Computed values

[r2SCAN meta-GGA] Ge₂Mn₅ (Ibam): calculated density = 6.81 g/cm³, ΔE vs. competing phases = -8 meV/atom, atomization energy per atom = 3.58 eV per atom, total DOS at the Fermi energy = 0.61 per eV per atom
[r2SCAN meta-GGA] Ge₂N₃Ti₄ (R3̄m): calculated density = 5.86 g/cm³, atomization energy per atom = 5.89 eV per atom, total DOS at the Fermi energy = 0.438 per eV per atom